Computed values

Task: estimate the r²SCAN+rVV10 shifted to the HSE06 gap result for Br₅Cs₂Sb (I4mm).
Answer: ordinary-ray index of refraction at a wavelength of 589 nm 2.08 and refractive index along the c axis at 589 nm 1.87